Calculations on CsLaCdTe3 [No. 63] (uniaxially strained by +1.5% along [100]) with B3LYP yield a calculated smallest direct gap of 2.865 eV. With DFT (r2SCAN), we obtain for Pb2ZrSnO6 [No. 6] an electron effective mass of 0.43 electron masses. With MACE-MPA-0 (machine-learned potential), we obtain for Hf4CoNi3Si4 [No. 6] a shear modulus (Hill average) of 81.50 GPa, a Young's modulus (Hill average) of 210.2 GPa, a Poisson's ratio (Hill average) of 0.289, a longitudinal speed of sound in a polycrystal of 5.244 km/s, a transverse speed of sound in a polycrystal of 2.855 km/s and an elastic Debye temperature of 387.1 K. Calculations on BSeS [No. 2] with PET-MAD-S 1.6+D3(BJ) (machine-learned potential) yield a formation energy of -0.32 eV per atom. With PET-OMat-S (machine-learned potential), we obtain for ordered Mg0.25Zn0.75Se0.25Te0.75 [No. 38] (remark: without LO-TO splitting) a highest zone-center phonon of 283 cm⁻¹. Calculations on InSiO [No. 166] with PBEsol+D3 yield a volume of 15.9 Å³ per atom. With revTPSS, we obtain for Na2RuBr6 [No. 148] (constrained to the Ag2RuBr6 lattice) a magnetic moment of 0.22 μB per atom. With DFT (r2SCAN), we obtain for PbCd4Se5 [I-4] a volume of 30.9 Å³ per atom. Calculations on TaMo3Se6Te2 [No. 8] (uniaxially strained by +2% along [100]) with r2SCAN+D3(BJ) yield a longest distance from Mo to its first shell of neighbours of 2.730 Å and a mean transverse strain of -0.201 %. With r2SCAN-L, we obtain for Zn2InSn2 [No. 139] a calculated band gap of 0.00 eV. Calculations on HfTaAl [No. 194] with hybrid DFT (HSE06) yield a density of states within about 0.2 eV of the Fermi level of 0.228 states/eV per atom. Calculations on TiCo6Si5 [No. 65] with DFT (PBEsol) yield a magnetic moment of 0.07 μB per atom. Calculations on A15 Nb3Pt [No. 223] with DFT (PBEsol) yield a bulk modulus of 225 GPa. With EAM (force field), we obtain for Ti4FeNi3 [No. 123] a shear modulus (Hill average) of 46.37 GPa, a Young's modulus (Hill average) of 124.6 GPa, an elastic constant C11 of 153.1 GPa, an elastic constant C12 of 121.8 GPa, an elastic constant C13 of 122.1 GPa and an elastic constant C33 of 152.9 GPa. Calculations on RbNaMnH6 [F-43m] with WC yield a volume of 14.1 Å³ per atom. With DFT (r2SCAN), we obtain for GdMgAsO [No. 129] a largest spin moment on one atom of 6.755 μB.